Calculated properties

crystal  symmetry  system  theory  result
copper hafnium phosphide Cu₂HfP₂  #164  -  r2SCAN+rVV10  electronic DOS in a window of about ±0.2 eV centered on the Fermi energy 0.105 states/eV per atom
palladium silver oxide PdAgO₂  #47  under biaxial strain of -1% in the (001) plane  r2SCAN meta-GGA  electronic DOS in a window of about ±0.2 eV centered on the Fermi energy 0.418 states/eV per atom; average Fermi velocity 3.327 10⁵ m/s; E_strain 1.359 meV/atom; average in-plane stress (tensile positive) -1.536 GPa
Au3AgZn4  R-3m  at 20 GPa  GGA-PBEsol  electronic DOS in a window of about ±0.2 eV centered on the Fermi energy 0.222 states/eV per atom
zirconium niobium silicide ZrNb₂Si₆  #21  -  r2SCAN meta-GGA  electronic DOS in a window of about ±0.2 eV centered on the Fermi energy 0.215 states/eV per atom
intermetallic Ti₂Sn  #194  under biaxial strain of -3% in the (0001) plane  r2SCAN+SOC  electronic DOS in a window of about ±0.2 eV centered on the Fermi energy 0.468 states/eV per atom; E_strain 35.00 meV/atom; average in-plane stress (tensile positive) -10.98 GPa
BaAgInGa2  Imm2  -  vdW-DF-cx  electronic DOS in a window of about ±0.2 eV centered on the Fermi energy 0.387 states/eV per atom
CsCl-type CoSi  Pm-3m  -  DFT-LDA  electronic DOS in a window of about ±0.2 eV centered on the Fermi energy 1.019 states/eV per atom; average Fermi velocity 2.564 10⁵ m/s; spin polarisation near the Fermi level -21.28 %; largest atomic spin magnetic moment 0.157 μB; energy relative to the P213 phase 216.5 meV/atom
C1 Si3 Sn2  #44  under biaxial strain of +1.5% in the (100) plane  r2SCAN meta-GGA  electronic DOS in a window of about ±0.2 eV centered on the Fermi energy 0.158 states/eV per atom; E_strain 5.008 meV/atom; average in-plane stress (tensile positive) 2.417 GPa
La1 Mo2 N1 Si2  #139  -  r2SCAN+D3(BJ)  electronic DOS in a window of about ±0.2 eV centered on the Fermi energy 0.317 states/eV per atom
scandium hafnium vanadium phosphide ScHfV₂P₂  #107  -  DFT-LDA  electronic DOS in a window of about ±0.2 eV centered on the Fermi energy 0.401 states/eV per atom
1T-VTe₂  #164  -  r2SCAN+rVV10  electronic DOS in a window of about ±0.2 eV centered on the Fermi energy 0.730 states/eV per atom; average Fermi velocity 2.435 10⁵ m/s; spin polarisation near the Fermi level 74.01 %; largest atomic spin magnetic moment 1.584 μB
intermetallic CaAg₂Cu₄  #139  -  r2SCAN-L  electronic DOS in a window of about ±0.2 eV centered on the Fermi energy 0.340 states/eV per atom
intermetallic In₅Ga  #12  -  GGA-PBEsol  electronic DOS in a window of about ±0.2 eV centered on the Fermi energy 0.405 states/eV per atom; isotropically averaged Drude plasma energy 9.704 eV; orientationally averaged ρλ figure of merit 7.827 10⁻¹⁶ Ω m²
Zr2Ti2GeSi  P4mm  +2% biaxial strain in the (001) plane, other dimensions held  LDA (VWN)  electronic DOS in a window of about ±0.2 eV centered on the Fermi energy 0.928 states/eV per atom
full-Heusler CrCo₂Al  -  under biaxial strain of +2% in the (001) plane  rSCAN  electronic DOS in a window of about ±0.2 eV centered on the Fermi energy 0.687 states/eV per atom; average Fermi velocity 1.889 10⁵ m/s; spin polarisation near the Fermi level 86.64 %; largest atomic spin magnetic moment 1.722 μB
Nb1 P1 Si1  #129  -  MS1  electronic DOS in a window of about ±0.2 eV centered on the Fermi energy 0.229 states/eV per atom
HfZrCN  P4/mmm  -  SCAN  electronic DOS in a window of about ±0.2 eV centered on the Fermi energy 0.222 states/eV per atom; average Fermi velocity 9.049 10⁵ m/s
intermetallic LaNi₄Sn  #65  -  vdW-DF3-opt1  electronic DOS in a window of about ±0.2 eV centered on the Fermi energy 0.750 states/eV per atom
intermetallic WCu₃Al₄  #65  -  HSE12s+SOC  electronic DOS in a window of about ±0.2 eV centered on the Fermi energy 0.262 states/eV per atom
YFe2GeSi  I4mm  -  HSE06 hybrid DFT  electronic DOS in a window of about ±0.2 eV centered on the Fermi energy 0.242 states/eV per atom; spin polarisation near the Fermi level 31.68 %; largest atomic spin magnetic moment 1.576 μB
RuAl3  Pmmn  on the lattice of AgAl3  rSCAN  electronic DOS in a window of about ±0.2 eV centered on the Fermi energy 0.597 states/eV per atom
hafnium antimonide HfSb₂  #129  [110], [001] shear strain component = +6.75%  r2SCAN+rVV10+SOC  electronic DOS in a window of about ±0.2 eV centered on the Fermi energy 0.315 states/eV per atom; E_strain 10.19 meV/atom; σ_shear 2.146 GPa
vanadium sulfide VS₂  #166  using the TaS₂ cell parameters  rVV10  electronic DOS in a window of about ±0.2 eV centered on the Fermi energy 0.460 states/eV per atom; average Fermi velocity 1.225 10⁵ m/s; spin polarisation near the Fermi level 79.47 %; largest atomic spin magnetic moment 1.049 μB
ω-Nb  #191  -  r2SCAN meta-GGA  electronic DOS in a window of about ±0.2 eV centered on the Fermi energy 0.943 states/eV per atom; average Fermi velocity 4.706 10⁵ m/s